Computed values

Within r2SCAN+rVV10, lead tetrafluoride (P4/nbm, no. 125) is found to have a magnetic moment of 0.00 Bohr magnetons per atom.
Within PBE, MgCuP (Pnma) is found to have a magnetic moment of 0.00 Bohr magnetons per atom.
Cr2KSbO6 (P63/m, no. 176) was studied in r²SCAN, where its crystal density equals 3.96 g/cm^3 and its crystal binding energy relative to isolated atoms equals 4.84 eV per atom.
Bi2SmO4I (P4/mmm, no. 123) was studied in r2SCAN+rVV10, where its crystal density equals 8.43 g/cm^3 and its energy relative to competing phases equals -88 meV atom⁻¹.